Computed values

amorphous In-Ga oxide (In:Ga = 1:1), In atom (bonded to 5 O; 3.17 Å from the defect) at interstitial H (charge -1; as a hydroxyl; nearest metals Ga at 2.5 Å, In at 2.6 Å, Ga at 2.8 Å, In at 3.2 Å and In at 3.3 Å) by DFT (r2SCAN) (remark: not checked against measurements; a learned potential made the glass; metals trap two of the electrons, and in HSE06 such forms are almost never as stable as charge +1; without the cell's charged background, about 0.2 eV higher per unit of positive charge; with the core hole its sign may differ) => In 1s BE shift (initial state only) vs. mean In BE of the defect-free film 0.38 eV, initial-state In 1s core-level binding energy shift relative to the same atom in the defect-free structure 0.15 eV
TMS-functionalized α-cristobalite SiO₂(101) with 2.4 O-TMS and 2.4 OH per nm², C atom (in C4H8O; bonded to H, O and C, and to C of the surface) of reacted butanal (turned into C5H11O (with CH3 from the slab, on Si)), areal coverage of 0.61 per square nanometer by HSE06 ΔSCF on r²SCAN+rVV10 geometries (remark: its lab check passed, but had no case like this; one of several forms of this termination; other products may be lower) => BE(C 1s) relative to E_vac of the surface prior to adsorption (single-line experimental calibration) 291.14 eV
CH₃C-precovered Ir(111) (3.9 CH₃C per nm²) with adsorbed CH₂CH, in-plane cell area 1.03 nm² by optB88-vdW//rev-vdW-DF2 (remark: the same calculation in rev-vdW-DF2 missed its lab check on clean surfaces) => formation energy referenced to gas-phase CH₄ and H₂ 1.58 eV
amorphous phase of InGaZnO₄, reaction Ga-O + H2 → Ga-H + H-O of one molecule with one Ga-O bond, at one 1.86 Å bond picked as typical, with the attacked Ga bonded to 4 O, and the leaving O to 2 Ga, 1 Zn and 1 In at angles of 83°, 98° and 116° to the bond by PBE0-D3(BJ) on r²SCAN+rVV10 geometries (remark: the same calculation in r2SCAN+rVV10 missed its lab check on reaction energies; a learned potential made the glass; other bonds change too; the search is unsure in glasses with a metal; reducing the cations instead may be far more favourable; the attacked bond doesn't fully break) => reaction energy relative to the gas-phase molecule and the pristine glass (negative = exothermic) 0.49 eV
HCOOH adsorbed on bare TiN(100), coverage 0.86 per nm², intact by r²SCAN+rVV10 (remark: the program warned about an electronic state; at best metastable, as a reacted form is lower in r2SCAN+rVV10) => E_def(surface) 0.16 eV, ΔE_def of the adsorbate 0.42 eV, interaction energy (E_int) of the distorted fragments, adsorbate and surface -1.75 eV, non-local dispersion part of the adsorption energy -0.22 eV, ZPE change on adsorption -0.05 eV, highest harmonic wavenumber of the adsorbate 3040 cm^-1
Ti₃SiC₂ in P6₃/mmc, no. 194, Cu diffusion via vacancies, substitutional on the Si site, paired with V_Si by optB86b-vdW on r²SCAN geometries (remark: the same calculation in r2SCAN missed its lab check) => E_a for diffusion at constant c_v 0.83 eV
hydroxylated bixbyite In₂O₃(111) with 3.4 bridging OH/nm², reaction O-InMe2* + H2O → O-InMe(OH)* + CH4 (co-reactant's ligand exchange; following O-H* + InMe3 → O-InMe2* + CH4; the grafted In is bonded to one O and one OH of the surface), A = 1.78 nm² per surface cell by rev-vdW-DF2//r²SCAN+rVV10 (remark: not checked against measurements) => E_ads of the unreacted molecule (negative = bound) -0.94 eV, reaction energy with both reactants and products at infinite separation -0.93 eV, energy of reaction from isolated reactants to adsorbed products, before any product desorbs -1.08 eV, energy cost of desorbing the gaseous product from the surface 0.15 eV
amorphous AlF3, reaction Al(Me2amd)2* + F* + H(Me2amd)(g) → Al(Me2amd)3* + HF(g) (Me2amd = N,N'-dimethylacetamidinate) at a top Al atom (originally bonded to 5 F), 1.39 nm² cell by RPBE//r²SCAN+rVV10 (remark: not checked against measurements; a state may be metastable; one site of one small amorphous model) => ligand-uptake reaction energy 1.81 eV